First-principles data

r2SCAN run on La₂YCuO₅ (lanthanum yttrium copper oxide) (P2₁/m, #11) finished: heat of formation = -3.16 eV/atom
HSE06 without dispersion (on r2SCAN+rVV10's structures) run on 2H-NbS2 (P63/mmc), scheme: MBD-FI, parts: layers finished: HSE06 exfoliation energy without dispersion correction = -2.6 meV/Å^2
r2SCAN run on La2Be2GeSi (Imm2) finished: heat of formation = -0.61 eV/atom
r2SCAN+U run on SrCa₂Cr₂O₇ (strontium calcium chromium oxide) (Cmcm, #63) finished: theoretical density = 4.60 g cm⁻³, energy relative to the most stable decomposition products = 37 meV/atom
a learned potential, on a structure that the potential relaxed and DFT didn't run on Y2AlO6H3 (P21) finished: MLIP-relaxed volume (no DFT relaxation) = 9.73 Å3/atom, MLIP formation energy (MLIP-relaxed structure, no DFT relaxation) = -2.722 eV/atom, machine-learned force field energy above the hull of competing phases (MLFF-optimised geometry, not optimised by DFT) = 140 meV/atom
r2SCAN run on Sc₂Ni₃Si (scandium nickel silicide) (P6₃/mmc, #194), (10-11) face, spin polarisation off finished: work function = 3.30 eV
r2SCAN run on Cu5ScO4 (Pc) finished: largest atomic magnetic moment = 0.56 μB, FM stabilisation energy against the most favourable competing order = -47 meV per magnetic atom
r2SCAN+rVV10 run on ZnGa(CN₂)N (P222₁, #17) finished: theoretical density = 4.28 g cm⁻³, energy relative to the most stable decomposition products = 81 meV/atom, atomization energy per atom = 4.74 eV/atom
BEEF-vdW run on YFeSi (yttrium iron silicide) (P4/nmm, #129) finished: cell volume per atom = 17.6 Å3/atom
r2SCAN run on BaSbTe3 (P21/c), (21-1) surface finished: surface energy σ = 0.26 J m-2
r2SCAN run on PbW₂O₆ (lead tungsten oxide) (C2/c, #15), spin polarisation off finished: cell volume per atom = 12.9 Å3/atom
r2SCAN run on TiMoSi₂ (titanium molybdenum silicide) (P2₁, #4) finished: heat of formation = -0.47 eV/atom
PBEsol+DMFT at 600 K with a fixed double counting, paramagnetic run on iron(II) telluride (I-4m2, #119), double counting: fixed, bands: pbesol, kelvin: 600 finished: computed paramagnetic-phase band gap from dynamical mean-field theory = 0.0 eV, max. long-lived local moment mz (DMFT, PM phase) = 2.84 μB, largest DMFT instantaneous on-site magnetic moment (z component) = 2.97 μB
PBEsol+DMFT at 600 K with a fixed double counting, paramagnetic run on Mn2Sn3Si4 (I4/mmm), double counting: fixed, bands: pbesol, kelvin: 600 finished: computed paramagnetic-phase band gap from dynamical mean-field theory = 0.0 eV, correlation-induced mass enhancement calculated with DMFT = 1.31, Sommerfeld parameter γ per f.u. in dynamical mean-field theory (DMFT) = 11.7 mJ/(mol K²), DMFT local moment m_loc on long timescales = 0.38 μB, largest DMFT instantaneous on-site magnetic moment (z component) = 1.83 μB
r2SCAN run on intermetallic MnInAl₂ (P4/nmm, #129) (remark: the magnetic order is undecided) finished: magnetic moment per atom = 0.08 μ_B/atom
r2SCAN+rVV10 run on SbSeS₅ (P1, #1) finished: cell volume per atom = 28.3 Å3/atom
r2SCAN+rVV10 run on Ti₂Ni₃As₄ (titanium nickel arsenide) (Pm, #6) (remark: the magnetic order is undecided) finished: magnetic moment per atom = 0.01 μ_B/atom
r2SCAN+rVV10 run on SrRhCuGe₂ (strontium rhodium copper germanide) (I-4m2, #119) finished: theoretical density = 7.11 g cm⁻³, atomization energy per atom = 4.55 eV/atom, D(EF) = 0.579 per eV per atom
r2SCAN run on intermetallic CoInSn₂ (Cmcm, #63) finished: magnetic moment per atom = 0.00 μ_B/atom
r2SCAN+rVV10 run on SrAg₂F₄ (strontium silver fluoride) (I4/mmm, #139) finished: theoretical density = 6.29 g cm⁻³, atomization energy per atom = 4.16 eV/atom
r2SCAN+rVV10 run on In2CrTe6 (P1) finished: cell volume per atom = 31.9 Å3/atom
r2SCAN+U run on GaAlTiO₅ (gallium aluminum titanium oxide) (P2/c, #13), spin polarisation off finished: heat of formation = -2.91 eV/atom
r2SCAN run on stishovite (SiO2) (P42/mnm), (100) surface finished: valence band maximum below the vacuum level = 8.92 eV [lab value: SiO2 (amorphous): ionisation energy = 9.4 eV]
PBEsol+DMFT at 600 K with a fixed double counting run on Zr₈MnRu₃O₂ (zirconium manganese ruthenium oxide) (R-3m, #166), double counting: fixed, bands: pbesol, kelvin: 600 finished: magnetic-ion contribution to the states at the poorer edge of the DMFT gap (0 if there is no gap or a wide band sets it) = 0.00 %
r2SCAN+rVV10 run on intermetallic MgPdBi₂ (P3m1, #156) finished: cell volume per atom = 26.0 Å3/atom
r2SCAN+U run on V₂NF₃ (P4/mmm, #123) finished: heat of formation = -2.14 eV/atom
rev-vdW-DF2 run on Sb5B24O2N22Br6F (P1) finished: magnetic moment per atom = 0.00 μ_B/atom
HSE06 run on ordered Ba₀.₅Sr₀.₅ReO₃ (Fm-3m, #225) finished: magnetic moment per atom = 0.00 μ_B/atom
r2SCAN run on GaSi₃ (gallium silicide) (P-3, #147) finished: computed band gap Eg = 0.00 eV
r2SCAN run on Mn2PdGa (P4/nmm) finished: cell volume per atom = 14.5 Å3/atom
r2SCAN+rVV10 run on Ca₃Bi₂O (calcium bismuth oxide) (Cmcm, #63) finished: heat of formation = -1.69 eV/atom
HSE06 run on Zn2Ge5(NH2)4S10 (I-4) finished: cell volume per atom = 31.5 Å3/atom